Simulation summary

- orthorhombic Mn₂B₂Si [Cmmm], biaxial ε∥ = -2.4%, (001) plane: DFT-r2SCAN first-shell Si bond distance (max.) 2.130 angstrom, strain along the (001) plane normal 1.626 %